DFT results

ZrO$_{2}$ in the polar orthorhombic phase (space group Pca2_1, No. 29) with uncompensated V_O on 3.12% of O sites, relaxed lattice, Zr$_{32}$O$_{62}$ simulation cell by r2SCAN+rVV10 (remark: not checked against measurements) -> bulk modulus (Voigt–Reuss–Hill average) 202 GPa, VRH shear modulus 106 GPa
Pca2₁ Hf$_{0.5}$Zr$_{0.5}$O$_{2}$ with 3.12% Zn on cation sites, compensated by vacancies on 1.56% of O sites, stress-free, Zr$_{16}$Hf$_{15}$ZnO$_{63}$ SQS supercell, one configuration by r2SCAN (remark: not checked against measurements) -> bulk modulus (Voigt–Reuss–Hill average) 204 GPa, VRH shear modulus 104 GPa
tetragonal P42/nmc phase of HfO$_{2}$ with 75% Zr on cation sites, the dopants filling neighbouring cation planes one after another, planes normal to the polar phase's c axis, relaxed lattice, Zr$_{24}$Hf$_{8}$O$_{64}$ simulation cell by r2SCAN+rVV10 (remark: not checked against measurements) -> bulk modulus (Voigt–Reuss–Hill average) 199 GPa, VRH shear modulus 77 GPa
Gd- and Ta-codoped o-HfO$_{2}$ (Pca2₁), Gd at 12.5% and Ta at 12.5% of the cation sublattice, stress-free, Hf$_{24}$Gd$_{4}$Ta$_{4}$O$_{64}$ SQS supercell, one configuration by PBEsol (remark: not checked against measurements) -> bulk modulus (Voigt–Reuss–Hill average) 203 GPa, VRH shear modulus 103 GPa
monoclinic (P21/c) HfO2 with Pb on 3.12% of the cation sites and compensating vacancies on 1.56% of the O sites, stress-free, one quasi-random Hf31PbO63 cell by r2SCAN+rVV10 (remark: not checked against measurements) -> bulk modulus (Voigt–Reuss–Hill average) 173 GPa, VRH shear modulus 99 GPa
polar orthorhombic (Pca21) ZrO2 with Mn on 9.38% of the cation sites and compensating vacancies on 4.69% of the O sites, stress-free, one quasi-random Zr29Mn3O61 cell by r2SCAN (remark: not checked against measurements; a more distorted form of the stress-free polar phase is lower) -> bulk modulus (Voigt–Reuss–Hill average) 182 GPa, VRH shear modulus 82 GPa
polar orthorhombic (Pca21) Hf0.5Zr0.5O2 with Ca on 6.25% of the cation sites and Nb on 12.5% of the cation sites, stress-free, one quasi-random Hf13Zr13Nb4Ca2O64 cell by r2SCAN+rVV10 (remark: not checked against measurements) -> bulk modulus (Voigt–Reuss–Hill average) 201 GPa, VRH shear modulus 105 GPa
P21/c monoclinic phase of ZrO$_{2}$ with La dopants on 6.25% of cation sites and W co-dopants on 3.12%, stress-free, Zr$_{29}$La$_{2}$WO$_{64}$ SQS supercell, one configuration by r2SCAN+rVV10 (remark: not checked against measurements) -> bulk modulus (Voigt–Reuss–Hill average) 143 GPa, VRH shear modulus 84 GPa
Al,Y-codoped polar orthorhombic (Pca2_1) Hf$_{0.5}$Zr$_{0.5}$O$_{2}$ with Al on 6.25% and Y on 6.25% of the cation sites and compensating vacancies on 3.12% of the O sites, stress-free, Hf$_{14}$Zr$_{14}$Al$_{2}$Y$_{2}$O$_{62}$ SQS supercell, one configuration by PBEsol (remark: not checked against measurements; uncertain, as one strain is very soft) -> bulk modulus (Voigt–Reuss–Hill average) 193 GPa, VRH shear modulus 78 GPa
Pca2₁ ZrO$_{2}$ with 9.38% Sr on cation sites, compensated by vacancies on 4.69% of O sites, stress-free, Zr$_{29}$Sr$_{3}$O$_{61}$ SQS supercell, one configuration by r2SCAN (remark: not checked against measurements) -> bulk modulus (Voigt–Reuss–Hill average) 181 GPa, VRH shear modulus 76 GPa
Hf$_{0.75}$Zr$_{0.25}$O$_{2}$ in the polar orthorhombic phase (space group Pca2_1, No. 29) with uncompensated V_O on 6.25% of O sites, stress-free, Hf$_{24}$Zr$_{8}$O$_{60}$ SQS supercell, one configuration by r2SCAN+rVV10 (remark: not checked against measurements) -> bulk modulus (Voigt–Reuss–Hill average) 209 GPa, VRH shear modulus 110 GPa
Ga-doped tetragonal (P42/nmc) ZrO$_{2}$ with Ga on 6.25% of cation sites and compensating vacancies on 1.56% of O sites, stress-free, Zr$_{30}$Ga$_{2}$O$_{63}$ SQS supercell, one configuration by r2SCAN+rVV10 (remark: not checked against measurements) -> bulk modulus (Voigt–Reuss–Hill average) 189 GPa, VRH shear modulus 70 GPa
Pca2₁ ZrO$_{2}$ with 12.5% Er on cation sites, compensated by vacancies on 3.12% of O sites, stress-free, Zr$_{28}$Er$_{4}$O$_{62}$ SQS supercell, one configuration by HSE06 (remark: not checked against measurements; a more distorted form of the stress-free polar phase is lower) -> bulk modulus (Voigt–Reuss–Hill average) 202 GPa, VRH shear modulus 92 GPa
vacancy-compensated, anion-doped Pca2₁ ZrO$_{2}$ with N on 3.12% of anion sites and 1.56% of O sites empty, relaxed lattice, Zr$_{32}$O$_{61}$N$_{2}$ simulation cell by PBEsol (remark: not checked against measurements) -> bulk modulus (Voigt–Reuss–Hill average) 211 GPa, VRH shear modulus 99 GPa
Al,F-codoped polar orthorhombic Hf$_{0.5}$Zr$_{0.5}$O$_{2}$ (Pca2₁) with Al on 3.12% of cation sites and F on 1.56% of anion sites, stress-free, Zr$_{16}$Hf$_{15}$AlO$_{63}$F SQS supercell, one configuration by r2SCAN (remark: not checked against measurements) -> bulk modulus (Voigt–Reuss–Hill average) 204 GPa, VRH shear modulus 107 GPa
monoclinic (P21/c) HfO$_{2}$ with La on 12.5% and Ce on 6.25% of cation sites and compensating vacancies on 3.12% of O sites, stress-free, Hf$_{26}$La$_{4}$Ce$_{2}$O$_{62}$ SQS supercell, one configuration by r2SCAN+rVV10 (remark: not checked against measurements) -> bulk modulus (Voigt–Reuss–Hill average) 165 GPa, VRH shear modulus 81 GPa
monoclinic (P21/c) ZrO2 with Ce on 6.25% of the cation sites, stress-free, one quasi-random Zr30Ce2O64 cell by r2SCAN+rVV10 (remark: not checked against measurements) -> bulk modulus (Voigt–Reuss–Hill average) 157 GPa, VRH shear modulus 87 GPa
polar orthorhombic (Pca21) HfO2 with N on 3.12% of the anion sites and F on 3.12% of the anion sites, stress-free, Hf32O60N2F2 cell by r2SCAN (remark: not checked against measurements) -> bulk modulus (Voigt–Reuss–Hill average) 223 GPa, VRH shear modulus 116 GPa
6.25 cat.% La + 3.12 cat.% Ti co-doped tetragonal ZrO$_{2}$ (P42/nmc) with compensating O vacancies on 1.56% of O sites, stress-free, Zr$_{29}$La$_{2}$TiO$_{63}$ SQS supercell, one configuration by r2SCAN+rVV10 (remark: not checked against measurements) -> bulk modulus (Voigt–Reuss–Hill average) 196 GPa, VRH shear modulus 63 GPa
HfO$_{2}$ in the polar orthorhombic phase (space group Pca2_1, No. 29) with uncompensated V_O on 1.56% of O sites, relaxed lattice, Hf$_{32}$O$_{63}$ simulation cell by HSE06 (remark: not checked against measurements) -> bulk modulus (Voigt–Reuss–Hill average) 219 GPa, VRH shear modulus 118 GPa
monoclinic (P21/c) Hf0.5Zr0.5O2 with Ti on 3.12% of the cation sites, stress-free, one quasi-random Zr16Hf15TiO64 cell by r2SCAN+rVV10 (remark: not checked against measurements) -> bulk modulus (Voigt–Reuss–Hill average) 179 GPa, VRH shear modulus 97 GPa
Y,Ce-codoped polar orthorhombic (Pca2_1) HfO$_{2}$ with Y on 12.5% and Ce on 6.25% of the cation sites and compensating vacancies on 3.12% of the O sites, stress-free, Hf$_{26}$Y$_{4}$Ce$_{2}$O$_{62}$ SQS supercell, one configuration by r2SCAN (remark: not checked against measurements; the polar phase is strongly distorted) -> bulk modulus (Voigt–Reuss–Hill average) 207 GPa, VRH shear modulus 84 GPa
polar orthorhombic (Pca21) HfO2 with Ca on 3.12% of the cation sites and Nb on 6.25% of the cation sites, stress-free, one quasi-random Hf29Nb2CaO64 cell by r2SCAN (remark: not checked against measurements) -> bulk modulus (Voigt–Reuss–Hill average) 212 GPa, VRH shear modulus 113 GPa
Pca2₁ HfO$_{2}$ with 12.5% Sm on cation sites, compensated by vacancies on 3.12% of O sites, stress-free, Hf$_{28}$Sm$_{4}$O$_{62}$ SQS supercell, one configuration by r2SCAN (remark: not checked against measurements) -> bulk modulus (Voigt–Reuss–Hill average) 199 GPa, VRH shear modulus 90 GPa
Pca2₁ Hf$_{0.5}$Zr$_{0.5}$O$_{2}$ with 3.12% Mg on cation sites, compensated by vacancies on 1.56% of O sites, stress-free, Zr$_{16}$Hf$_{15}$MgO$_{63}$ SQS supercell, one configuration by HSE06 (remark: not checked against measurements) -> bulk modulus (Voigt–Reuss–Hill average) 206 GPa, VRH shear modulus 106 GPa
Pca2₁ Hf$_{0.75}$Zr$_{0.25}$O$_{2}$ with 12.5% Al on cation sites, compensated by vacancies on 3.12% of O sites, stress-free, Hf$_{21}$Zr$_{7}$Al$_{4}$O$_{62}$ SQS supercell, one configuration by LDA (remark: not checked against measurements; uncertain, as one strain is very soft) -> bulk modulus (Voigt–Reuss–Hill average) 183 GPa, VRH shear modulus 89 GPa
Gd- and Ta-codoped o-Hf$_{0.5}$Zr$_{0.5}$O$_{2}$ (Pca2₁), Gd at 3.12% and Ta at 3.12% of the cation sublattice, stress-free, Hf$_{15}$Zr$_{15}$GdTaO$_{64}$ SQS supercell, one configuration by r2SCAN (remark: not checked against measurements) -> bulk modulus (Voigt–Reuss–Hill average) 208 GPa, VRH shear modulus 109 GPa
polar orthorhombic Hf$_{0.5}$Zr$_{0.5}$O$_{2}$ doped with 6.25% Sc (cation-site basis) with both compensating (1.56%) and uncompensated (1.56%) vacancies on the O sites, stress-free, Hf$_{15}$Zr$_{15}$Sc$_{2}$O$_{62}$ SQS supercell, one configuration by PBEsol (remark: not checked against measurements) -> bulk modulus (Voigt–Reuss–Hill average) 206 GPa, VRH shear modulus 100 GPa
polar orthorhombic (Pca21) Hf0.5Zr0.5O2 with La on 12.5% of the cation sites, Ce on 6.25% of the cation sites and compensating vacancies on 3.12% of the O sites, stress-free, one quasi-random Hf13Zr13La4Ce2O62 cell by r2SCAN (remark: not checked against measurements; the polar phase is strongly distorted) -> bulk modulus (Voigt–Reuss–Hill average) 194 GPa, VRH shear modulus 85 GPa
Pca2₁ ZrO$_{2}$ with 18.8% Yb on cation sites, compensated by vacancies on 4.69% of O sites, stress-free, Zr$_{26}$Yb$_{6}$O$_{61}$ SQS supercell, one configuration by HSE06 (remark: not checked against measurements; the polar phase is strongly distorted) -> bulk modulus (Voigt–Reuss–Hill average) 188 GPa, VRH shear modulus 83 GPa
12.5 cat.% Al-doped ZrO$_{2}$ in the m-phase (P21/c) with 3.12% of its O sites vacant for charge balance and the dopants progressively filling adjoining cation layers perpendicular to the b direction of the ferroelectric cell, relaxed lattice, Zr$_{28}$Al$_{4}$O$_{62}$ simulation cell by r2SCAN+rVV10 (remark: not checked against measurements; the monoclinic phase is strongly distorted) -> bulk modulus (Voigt–Reuss–Hill average) 177 GPa, VRH shear modulus 82 GPa
polar orthorhombic (Pca21) Hf0.5Zr0.5O2 with Cr on 6.25% of the cation sites and compensating vacancies on 1.56% of the O sites, stress-free, one quasi-random Hf15Zr15Cr2O63 cell by PBEsol (remark: not checked against measurements) -> bulk modulus (Voigt–Reuss–Hill average) 201 GPa, VRH shear modulus 98 GPa